r²SCAN run on SnO2 (P42/mnm) with Ti on 3.12% of the Sn sites (8.6×10²⁰ cm⁻³), periodic array of neutral dopants, at the undoped r2SCAN lattice, no spin-orbit coupling (remark: the same calculation in HSE06 missed its lab check) finished: calculated doped-minus-undoped band gap difference using the host-like band edges = 0.081 eV